{"formula": "γ-TiCu", "sg": "#129", "case": "+2.25% equibiaxial strain in (001), other strain components zero", "xc": "EAM (force field)", "E_strain [meV atom⁻¹]": 9.492, "average in-plane stress (tensile positive) [GPa]": 4.232}
{"formula": "Co1 Cu1", "sg": "#221", "xc": "EAM (force field)", "atomic volume [Å^3/atom]": 11.7}
{"formula": "Mo2 Se7 Te1 W2", "sg": "#6", "xc": "GFN1-xTB (tight binding)", "remark": "doubtful: it relaxed to a cell whose proportions differ from the given one's by over 8%", "reciprocal of the direction-averaged inverse hole effective mass [m_0]": 0.606}
{"formula": "Mo1 Ru1 V2", "sg": "#225", "case": "at a pressure of 6 GPa", "xc": "MACE-MPA-0 (machine-learned potential)", "remark": "without LO-TO splitting", "highest Γ-point phonon frequency [cm^-1]": 264}